Crystal & Case & Theory & Remark & Maximum depth reached by the incident Xe (zero at the highest slab atom, positive into the slab) [angstrom] & Distance of closest approach between the projectile and any Pt atom [angstrom] & Maximum recoil energy E_r,max of Pt slab atoms [eV] \\
\hline
clean (111) surface of platinum & one impact of a neutral 6.8 eV Xe atom, incidence angle 30° from the surface normal, impact parameters 1.18 and 1.58 Å to two top-layer Pt atoms, slab at 0 K & r²SCAN molecular dynamics & one trajectory, not a mean & -1.77 & 2.13 & 2.16 \\